First-principles data

cinnabar (HgS) (P3221), Se substituting for Hg, 1 in 12; r2SCAN; calculated largest gap near EF 1.300 eV; calculated HOMO-LUMO energy gap ΔEHL 1.300 eV [observed: undoped HgS (hexagonal, P3121): band gap 2.0 eV (300 K)]